Computed values

amorphous phase of InGaZnO4 (270 K/ps quench), Ga atom (bonded to 4 O; 3.48 Å from the defect) at an O vacancy holding one H (charge -1; as H on metal; the missing O was bonded to 2 In and 2 Zn; nearest metals Zn at 1.8 Å, In at 2.1 Å, Zn at 2.1 Å, In at 2.4 Å and Ga at 3.3 Å); r2SCAN (remark: not checked against measurements; a learned potential made the glass; it may ionize in a larger cell; metals trap two of the electrons, and in HSE06 such forms are almost never as stable as charge +1; without the cell's charged background, about 0.2 eV higher per unit of positive charge; with the core hole its sign may differ); Ga 1s binding energy shift in the initial-state approximation, relative to the Ga mean in the pristine film 0.19 eV; Ga 1s binding energy shift in the initial-state approximation, relative to the same atom without the defect 0.33 eV